| Crystal | Symmetry | Case | Theory | Remark | Result |
|---|---|---|---|---|---|
| orthorhombic Mg3WN3 | Cmcm | - | OFR2 | - | density of electronic states g(E) within roughly 0.4 eV on either side of the Fermi level 0.081 states/eV per atom |
| orthorhombic In4AlSb3As2 | Imm2 | - | DFT (r2SCAN) | doubtful: the gap is so narrow that the bands may be inverted | hole eff. mass (directional harmonic avg.) 0.050 m_e |
| rhombohedral Lu2RuNi3 | R-3m | biaxial ε_∥ = -3.6%, (10-10) plane | PET-OMat-S (machine-learned potential) | without LO-TO splitting | ω_max(Γ) 314 1/cm |
| trigonal Hf2S2SeTe | P3m1 | - | r2SCAN+D3(BJ) | - | unit-cell edge length a 3.731 Å; lattice parameter c 12.45 Å; density 6.944 g/cc; ⟨d_NN⟩ 2.639 Å |
| LiAgHgSiSe3Te | P1 | - | DFT (r2SCAN) | - | avg. distance from Li to its 4 NNs 2.584 Å |
| triclinic OsSi4P4 | P1 | uniaxial strain ∥ [010]: -3% | hybrid DFT (HSE06) | - | theoretical bandgap 1.96 eV |
| trigonal Cu2Al7 | P-31m | in the unit cell of Ag2Al7 | DFT (r2SCAN) | doubtful | room-temperature resistivity 7.9 μΩ·cm |
| cubic NaAg3ZrTe4 | P-43m | - | DFT-PBEsol | - | hole eff. mass (directional harmonic avg.) 0.463 m_e; polycrystalline shear modulus in the Voigt-Reuss-Hill approximation 5.59 GPa; Hill-averaged Young's modulus 15.86 GPa; c11 48.75 GPa; c12 24.71 GPa |
| tetragonal VNb2 | I4/mmm | in the unit cell of VW2 | HISS | - | theoretical bandgap 0.00 eV |
| orthorhombic YSc4InN6 | Pmmm | - | DFT-PBEsol | - | formation energy -1.61 eV/atom |
| rhombohedral NaRhSe2 | R-3m | - | DD-RSH-CAM | - | theoretical bandgap 1.63 eV |
| orthorhombic Zr2Nb2AlGa | Cmcm | - | AM05 | doubtful: it includes the strain energy of another functional's geometry | mixing energy relative to ZrNbGa and ZrNbAl in the I4/mmm structure 1.789 meV per atom |
| orthorhombic PtAu5 | Cmmm | biaxial ε_∥ = -3.6%, (100) plane | DFT-PBEsol | - | density of electronic states g(E) within roughly 0.2 eV on either side of the Fermi level 0.275 states/eV per atom; E_strain 25.57 meV per atom; ⟨σ_∥⟩ (tension positive) -7.944 GPa |
| monoclinic La3Y2LuSb3P3 | Cm | - | r2SCAN+rVV10 | - | volume per atom 28.1 A^3/atom |
| orthorhombic ordered In0.5Al0.5Sb | Pmm2 | - | DFT-PBEsol | - | volume per atom 31.8 A^3/atom |
| rhombohedral Cd2Zn3S2Se3 | R3m | - | DFT-PBEsol | - | c13 41.64 GPa; c33 113.7 GPa; c44 19.77 GPa; Poisson's ratio (Voigt–Reuss–Hill average) 0.336; speed of sound (longitudinal, polycrystalline) 4.249 km/s; isotropic aggregate V_S 2.113 km/s |
| Y2C electride | R-3m | - | PET-OMAD-S (machine-learned potential) | without LO-TO splitting | ω_max(Γ) 407 1/cm |
| trigonal BaSr2NiSi2O8 | P-3m1 | - | CAM-B3LYP | - | polycrystalline shear modulus in the Voigt-Reuss-Hill approximation 63.73 GPa; Hill-averaged Young's modulus 161.3 GPa; c11 194.5 GPa; c12 78.83 GPa; c13 56.60 GPa; c33 264.3 GPa |
| monoclinic Mg2CdZnSeS3 | Cm | - | DFT-PBEsol | - | mean electronic dielectric constant ε_∞ 5.304; static refractive index n(0) averaged over directions 2.303 |
| cubic Hf3ZrCN3 | Pm-3m | +1.6% equibiaxial strain in (110), other strain components zero | PET-OMat-S (machine-learned potential) | - | softest optical mode frequency at q = 0 (negative if unstable) 137.4 1/cm |
| NaBeAs | P4/nmm | - | DFT-PBEsol | doubtful | effective mass of electrons 0.34 m_e |
| cubic CaAgRhH6 | F-43m | - | LMBJ | - | theoretical bandgap 2.97 eV |
| cubic In4Au4BiSb3 | P-43m | - | hybrid DFT (HSE06) | - | volume per atom 25.5 A^3/atom |
| Mg2Zn2STe3 | Pmm2 | +3% uniaxial strain along [100] | DFT (LDA) | - | E_strain 3.985 meV per atom; σ_uniaxial (tensile > 0) 1.530 GPa |